Calculated properties

crystal & space group & method & cell volume per atom [Å^3/atom] \\
\hline
orthorhombic YFe₆Ge₆ & Immm, orthorhombic & DFT-r2SCAN & 14.3 \\